First-principles data

1. 4H-carborundum (No. 186), point defect B<sub>C</sub>, 4H polytype, charge -1, C3v symmetry: DFT-r2SCAN mean B–Si distance (defect B to 4 Si neighbours) 1.907 Å, total magnetic moment (spin contribution) 0 Bohr magnetons
2. Ge on In's site in free-standing monolayer InSe: r2SCAN+rVV10 (remark: not checked against measurements) formation energy when neutral (from diamond-structure Ge and solid In) 1.82 eV
3. perovskite CaTiO<sub>3</sub> with 1 Al and 1 Nb both substituting for Ti per 8 formula units, lowest arrangement found, stress-free, space group P-1: r2SCAN+rVV10 (remark: not checked against measurements) effective coordination number of Ti 6, maximum titanium offset with respect to its site in the ideal structure 0.00 Å, mean Al–X distance (X = bonded atom) 1.916 Å, shortest Al–ligand distance 1.908 Å, effective coordination number of Al 6, maximum aluminum offset with respect to its site in the ideal structure 0.00 Å
4. NH<sub>3</sub> on the (111) surface of iridium precovered with 7.8 oxygen atoms per nm², 1.03 nm² cell: rev-vdW-DF2 total net Bader charge summed over the adsorbate atoms 0.27 e, ΔWF on adsorption -0.92 eV, highest harmonic wavenumber of the adsorbate 3406 1/cm
5. a-Al<sub>2</sub>O<sub>3</sub> slab with 7.2 surface OH per nm², reaction [C4H9O3P]H* + Ru(EtCp)2 → [C4H9O3P]Ru(EtCp)* + EtCpH (Ru(EtCp)2 = bis(ethylcyclopentadienyl)ruthenium) at a full inhibitor layer of butylphosphonic acid (bound by BuPO3H2 + OH* → PC4H10O3* + H2O; 5.4 per nm²), 1.11 nm² cell, gas at 10 Pa: transition-state theory on ωB97M-V//r2SCAN+rVV10 (remark: not checked against measurements; an unconfirmed saddle; one patch of a glass that a learned potential made; the reference layer relaxed to a lower form; the slab has a lower form; with estimated vibrations) Arrhenius activation energy referenced to the adsorbed state at 250 °C 3.79 eV, decadic logarithm of the rate coefficient in s⁻¹ for reaction out of the adsorbed state at 250 °C -24.6, base-10 logarithm of the reverse rate coefficient in s⁻¹ at 250 °C 6.2, log10 of the reaction probability at 250 °C -35.7
6. bare Ru(0001) surface, reaction HfCp(NMe2)3 → C11H22HfN3* + H* (by C-H scission; HfCp(NMe2)3 = (cyclopentadienyl)tris(dimethylamido)hafnium) at a full inhibitor layer of (dimethylamino)trimethylsilane (bound by SiMe3(NMe2) → SiC5H14N* + ½ H2; 1.9 per nm²), 1.57 nm² cell, gas at 10 Pa: transition-state theory on optB88-vdW//r2SCAN+rVV10 (remark: not checked against measurements; an unconfirmed saddle; the inhibitors move aside, over an unknown barrier; with estimated vibrations) Arrhenius activation energy referenced to the adsorbed state at 250 °C 0.64 eV, decadic logarithm of the rate coefficient in s⁻¹ for reaction out of the adsorbed state at 250 °C 2.2, base-10 logarithm of the reverse rate coefficient in s⁻¹ at 250 °C 3.3, log10 of the reaction probability at 250 °C -12.7
7. amorphous 5:1:3 indium-gallium-zinc oxide, O atom (neighbours Zn at 1.99 Å (which has 4 O), Zn at 1.99 Å (4 O), Ga at 2.05 Å (5 O), In at 2.10 Å (5 O)), defect-free, quenched sample 3, 1 eV broadening, energy scale calibrated to ZnO's measured peak: r2SCAN with half a core hole (remark: such values missed their lab check; a learned potential made the glass) oxygen K-edge XAS onset (0.25 Mb cross-section threshold) 531.79 eV, centroid energy of the O K-edge absorption spectrum between 528 and 548 eV 539.08 eV, O K-edge XANES peak energy (peak 1 of 4) 534.1 eV, position of the 2nd of 4 oxygen K-edge absorption peaks 538.2 eV, position of the 3rd of 4 oxygen K-edge X-ray absorption peaks 540.7 eV, O K-edge XAS peak position (4th of 4 peaks) 543.5 eV
8. 2H-tungsten(IV) sulfide, point defect Re<sub>W</sub>, with the pure elements as reservoirs: DFT-HSE06 (remark: a hybrid suits this metal reservoir poorly; not checked against measurements) formation energy (E<sub>F</sub> = E<sub>g</sub>/2) 1.64 eV, stable charge state q at midgap E<sub>F</sub> 1 e, formation energy (charge +1, Fermi level at VBM) 0.84 eV, formation energy (charge 0, Fermi level at VBM) 1.88 eV, formation energy (charge -1, Fermi level at VBM) 3.29 eV
9. rutile TiO2 with 1 Al for Ti and 1 interstitial H in 8 formula units, lowest arrangement found, (110) film at -2% biaxial strain, space group P1, the ideal rutile cell's axes a ≤ b, single domain at 0 K and fixed strain: DFT-PBEsol (remark: the same calculation in r2SCAN+rVV10 missed its lab check; the cell is polar, so this may be a frozen ferroelectric's response; undoped rutile TiO2 comes out much too soft) effective dielectric constant perpendicular to the film plane over a ±1 MV/cm field range 64.1, polarisation response to a 1 MV/cm field normal to the film, in the less polarisable sense 4.58 μC/cm2, ESD (1 MV/cm, field normal to film, stiffer sense) 2.20 J/cm³
10. SiH(CH<sub>3</sub>)<sub>3</sub> + OH → Si(CH<sub>3</sub>)<sub>3</sub> + H<sub>2</sub>O (abstraction, gas phase): ωB97M-V//ωB97X-D3(BJ) (remark: this method missed its lab check on activation energies) activation enthalpy ΔH‡ at 298 K for the doublet pathway from isolated reactants -9.2 kJ mol⁻¹
11. cubic copper (Cu) (No. 225), manganese as a solute on the (100) face, unreconstructed, with the step along [011], on the vicinal (9 -1 1) surface with terraces 11.4 Å wide, one Mn per 7.6 Å of step, with Mn in place of a step-edge Cu atom: DFT-PBEsol Mn magnetic moment 4.0 Bohr magnetons
12. SiCH₂CHCH₂ adsorbed on the Ni/Si-terminated NiSi(111) surface: optB88-vdW//rev-vdW-DF2 (remark: the same calculation in rev-vdW-DF2 missed its lab check; a pose that displaces a surface atom is lower) ΔE<sub>f</sub> (vs. CH<sub>4</sub>(g), SiH<sub>4</sub>(g), H<sub>2</sub>(g)) 1.53 eV
13. a-InGaZnO<sub>4</sub> model prepared by cooling at 270 K/ps, O atom (bonded to 1 Ga and 2 Zn; 3.58 Å from the defect) at interstitial H (charge +1; as a hydroxyl; nearest metals Ga at 2.4 Å, In at 2.6 Å, In at 2.8 Å, Zn at 2.9 Å and Ga at 3.1 Å): LAK on r2SCAN geometries (remark: such values missed their lab check; a learned potential made the glass) ¹⁷O QCC (C_Q) -4.15 MHz
14. CH<sub>3</sub>I* dissociation to CH<sub>3</sub>* and I* on the Mo/N termination of β-Mo<sub>2</sub>N(001): r2SCAN+rVV10//rev-vdW-DF2 (remark: the same calculation in rev-vdW-DF2 missed its lab check; may include the slab's own magnetism) E<sub>TS</sub> − E<sub>IS</sub>, with the adsorbed reactant as initial state 0.07 eV, E<sub>a</sub>,app (from the gas-phase reactant) -1.15 eV
15. wurtzite GaN (P63mc), Mn on Ga's site next to a vacancy of Ga, net spin 2 μB at charge -1 and 3 μB at charge -2: DFT-r2SCAN (remark: the spin is unsure; may be a broken-symmetry spin state; this method missed its lab check) E(2−/−) - E<sub>VBM</sub> 1.56 eV, E<sub>CBM</sub> - E(2−/−) 0.80 eV
16. Si(111), with one H on each top Si atom, then modified (added HF: 0.9 per nm²), recoil ejection of F from the surface, kick along the outward normal to the F atom, which has 1 F-Si bond to the surface and is outermost, 1.15 nm² cell at 0 K, one trajectory after a recoil of 6.616 eV: r2SCAN molecular dynamics peak pull-back force F<sub>max</sub>(F) 3.88 eV/Å, displacement of F along the outward surface normal at the maximum restoring force 0.45 Å, trajectory angle to the surface normal upon detachment of the fluorine 0 degrees, lateral kinetic energy of the F atom as it clears the surface 0.00 eV, E<sub>kin</sub> of the slab at the instant the ejected F clears the surface 0.21 eV, largest slab-atom displacement at the moment the ejected F comes clear 0.52 Å
17. isolated neutral Na–Lu diatomic system, lowest electronic state found, classical scattering by the repulsive part of the potential, Lu striking Na at rest, by laboratory energy: scalar-relativistic r2SCAN (remark: not checked against measurements) nuclear contribution to the stopping cross section at 861 eV 629 eV Å², nuclear contribution to the stopping cross section at 2583 eV 1080 eV Å², nuclear contribution to the stopping cross section at 8611 eV 1870 eV Å², nuclear contribution to the stopping cross section at 25832 eV 2810 eV Å²
18. amorphous 3:1:1 indium-gallium-zinc oxide, O atom (bonded to 1 In, 1 Ga and 1 Zn; 2.21 Å from the defect) at interstitial H (charge +1; as a hydroxyl; nearest metals Ga at 2.4 Å, Zn at 2.7 Å, Zn at 2.8 Å, Zn at 2.9 Å and Ga at 3.0 Å): DFT-r2SCAN (remark: not checked against measurements; a learned potential made the glass; without the cell's charged background, about 0.2 eV higher per unit of positive charge; with the core hole its sign may differ) initial-state contribution to the O 1s binding energy shift from the average over O atoms in the defect-free film -0.33 eV, initial-state contribution to the O 1s binding energy shift, referenced to the same atom with no defect present 0.17 eV
19. amorphous In2O3, O atom (bonded to 4 In at 2.11 to 2.18 Å), defect-free, quenched sample 1: HSE06 on r2SCAN geometries (remark: such values missed their lab check; a learned potential made the glass) ¹⁷O QCC (C_Q) 3.35 MHz
20. bare C54-TiSi2(001), Cl atom (bonded to Hf) of intact adsorbed HfCl4, coverage 0.64 per nm²: r2SCAN ΔSCF on r2SCAN+rVV10 geometries (remark: its lab check passed, but had no case like this; the thin slab distorts; the surface is metastable, as it has a lower form; partly dissociated, with a bond stretched by over 18%) Cl 2p3/2 binding energy (referenced to the Fermi level, calibrated to one measured line) 198.41 eV
21. amorphous In-Zn oxide (In:Zn = 1:1), O atom (bonded to 3 In; 2.71 Å from the defect) at an O vacancy holding one H (charge +1; as H on metal; the missing O was bonded to 1 In and 3 Zn; nearest metals Zn at 1.9 Å, Zn at 2.0 Å, Zn at 2.1 Å, Zn at 2.7 Å and In at 3.0 Å): HSE06 on r2SCAN geometries (remark: such values missed their lab check; a learned potential made the glass; includes a lasting rearrangement of the glass) ¹⁷O QCC (C_Q) 5.10 MHz
22. amorphous Ga2O3, O atom (bonded to 3 Ga at 1.91 to 1.95 Å), defect-free, quenched sample 3: HSE06 on r2SCAN geometries (remark: such values missed their lab check; a learned potential made the glass; the sign means little, as η is near 1) ¹⁷O QCC (C_Q) 4.16 MHz
23. the reaction Ta(NH)F4* → TaF4* + NH* on N-terminated ε-TaN(10-11): rev-vdW-DF2 (remark: this method puts whole depositions too far uphill) reaction energy E<sub>rxn</sub>, non-interacting separate adsorbates -0.40 eV
24. fourth transition state in the aqueous cleavage of the Hf-O bond of Hf(OH)3-OHf(OH)3 (a cluster model of HfO2) by HF2⁻, 3 further explicit waters, etchant at 1 mol/L, a path on which the metal first binds the new group; at this point: Hf-O breaks: ωB97M-V/SMD//B3LYP-D4 Wiberg index of the scissile Hf–O bond to the leaving group 0.07, charge of the central Hf in Knizia's intrinsic atomic orbital scheme 1.83 e, IAO atomic charge on the departing O atom -0.86 e
25. bare W(110), Mo(CO)6 adsorbed on a full inhibitor layer of 3-hexyne (bound by hexyne → C6H9* + ½ H2; 3.4 per nm²), 1.48 nm² cell: optB88-vdW//r2SCAN+rVV10 (remark: not checked against measurements) molecular ΔE<sub>ads</sub> (negative for binding) -0.54 eV
26. a vacancy of S beside a vacancy of S in the same plane in free-standing monolayer GaS: DFT-HSE06 (remark: not checked against measurements) neutral-defect formation energy with μ_S from α-S 5.96 eV, E<sub>form</sub> of the neutral defect, Ga-rich 2.86 eV, E<sub>form</sub> of the neutral defect, S-rich 5.96 eV
27. Bi4I (C2/m), r2SCAN structure, axes b < c < a: PBEsol + Boltzmann transport with a constant mean free path (remark: the same calculation in r2SCAN missed its lab check; without dispersion, so weakly bound layers or chains may lie too far apart; the mean Hall coefficient's sign depends on the scattering that is assumed; so anisotropic that a polycrystal's value can lie far from the mean) direction-averaged initial slope dρ_H/dB of the ordinary Hall resistivity at 295 K (negative if electron-like) 18.0 ×10⁻¹⁰ m³/C
28. elementary step MoO<sub>2</sub>Br<sub>2</sub>* → MoOBr<sub>2</sub>* + O* on O-covered Mo(110) with 8.0 preadsorbed O atoms per nm², 1.12 nm² cell: rev-vdW-DF2 (remark: the barrier may be far too high, as the path may not begin at the reactant's lowest pose; the saddle has no imaginary mode on a rigid slab; the layer rearranges into a higher form than its reference, and a lower one may exist) Mo-O bond length in the transition state (breaking bond) 2.88 Å, net Bader charge on the adsorbate in the activated complex -2.22 e, zero-point energy correction to the forward activation energy -0.02 eV
29. first intermediate in the aqueous cleavage of the Si-O bond of SiF3-OSiH3 (a cluster model of SiO2) by water (helped by H2SO4), 3 further explicit waters, etchant at 1 mol/L, its parts already together, associative path; at this point: adduct: B3LYP-D4/C-PCM d(Si–O) for the bond to the leaving group 1.650 Å
30. wurtzite Al0.67Sc0.33N with La on 16.7% of the cation sites, (0001) film at -3% biaxial strain, one quasi-random Al24Sc16La8N48 cell, single domain: DFT-PBEsol (remark: not checked against measurements) e33 1.76 C m⁻², e31 -0.72 C m⁻², e15 -0.94 C m⁻², piezoelectric stress constant e<sub>31</sub>,f of a clamped thin film -1.64 C m⁻²
31. antipolar orthorhombic Pbca HfO<sub>2</sub> with a silicon cation fraction of 6.25%, clamped to the polar phase's (111) plane at +2% biaxial strain, in its own lowest orientation, one quasi-random Hf30Si2O64 cell: r2SCAN+rVV10 (remark: not checked against measurements; the polar phase is strongly distorted) film energy relative to the polar orthorhombic phase (Pca2_1) film 37.3 meV per formula unit
32. α-quartz SiO<sub>2</sub>(0001) surface at a geminal hydroxyl coverage of 9.7 nm⁻², intact adsorbed AlMe3, coverage 0.70 per nm²: r2SCAN on r2SCAN+rVV10 geometries adsorption-induced vacuum level shift ΔE<sub>vac</sub> (relative to the surface without adsorbate) 0.32 eV